First-principles data

Q: What does rev-vdW-DF2 give for Ta(CH3C(CH2)(CH3)N) adsorbed on Al-terminated Al3Ta(110)?
A: The adsorbate C–N bond length is 1.47 Å.

Q: What does rev-vdW-DF2 give for Al(N(CH3)2)(EtCp) adsorbed on Al-terminated RuAl(100)?
A: The adsorbate C–N bond length is 1.47 Å.

Q: What does rev-vdW-DF2 give for Mo((CH<sub>3</sub>)<sub>3</sub>CN)Cl<sub>2</sub> on Mo(110) (remark: a bond is so stretched that an adsorbate may be little more than its pieces; some starts fell apart, so it may be short-lived)?
A: The adsorbate C–N bond length is 1.53 Å and the adsorbate Mo–Cl bond length is 2.45 Å.

Task: estimate the rev-vdW-DF2 result for SiCl3N(CH3)2 adsorbed on Si-terminated NiSi2(111).
Answer: adsorbate C–N bond length 1.47 Å, adsorbate N–Si bond length 1.72 Å and max. Si-Cl bond length (adsorbate) 2.06 Å

Task: estimate the rev-vdW-DF2 result for CH<sub>3</sub>CN adsorbed on CoAl(110) exposing both Al and Co atoms.
Answer: adsorbate C–N bond length 1.31 Å

Q: What does rev-vdW-DF2 give for SiF<sub>3</sub>N(CH<sub>3</sub>)<sub>2</sub>/C49-TiSi<sub>2</sub>(021) (Si-terminated, a < c < b)?
A: The adsorbate C–N bond length is 1.47 Å, the adsorbate N–Si bond length is 1.71 Å and the max. Si-F bond length (adsorbate) is 1.59 Å.

Task: estimate the rev-vdW-DF2 result for Co(CH<sub>3</sub>N(CH<sub>2</sub>)CH<sub>2</sub>CH<sub>2</sub>N(CH<sub>3</sub>)CH<sub>3</sub>)Cl<sub>2</sub> adsorbed on CoSi<sub>2</sub>(111) terminated by a layer of Si atoms.
Answer: adsorbate C–N bond length 1.48 Å, C–C bond distance in the adsorbate 1.51 Å and max. Co-Cl bond length (adsorbate) 2.46 Å

Q: What does rev-vdW-DF2 give for SiCl3N(CH3)2 adsorbed on Si-terminated ZrSi2(021) (axes c < a < b)?
A: The adsorbate C–N bond length is 1.47 Å, the adsorbate N–Si bond length is 1.72 Å and the max. Si-Cl bond length (adsorbate) is 2.06 Å.

Q: What does rev-vdW-DF2 give for surface-bound Al(N(CH<sub>3</sub>)<sub>2</sub>)(CH<sub>3</sub>)<sub>2</sub> on Al<sub>3</sub>Sc (111), Al/Sc-terminated?
A: The adsorbate C–N bond length is 1.48 Å.

Q: What does rev-vdW-DF2 give for CHCHN adsorbed on NiAl(110) exposing both Al and Ni atoms?
A: The adsorbate C–N bond length is 1.38 Å.